DFT results

According to r2SCAN+rVV10, WCl₆ on amorphous SiO₂ with 4.1 OH/nm² (associative (non-dissociative) adsorption at 0.69 nm⁻²) (remark: one small patch, and a learned potential made the glass; the surface is metastable, as it has a lower form) has a length of the shortest O-H···Cl H-bond, measured from the surface H atom to the acceptor of 2.22 Å and a maximum adsorption-induced W–Cl bond length change of 0.105 Å.